formula	space group	system	method	result
NaOTl	P63mc, hexagonal	+0.5% biaxial strain in the (0001) plane	GGA-PBEsol	electron effective mass 0.26 mₑ
Hf3N2O3	Cmc21, orthorhombic	-	MACE-MPA-0 (machine-learned potential)	V/N 14.2 Å³/atom